YTiNi (Pnma), on the lattice of ScTiNi; optB88-vdW; DOS within ~0.4 eV of EF: 0.911 states/eV per atom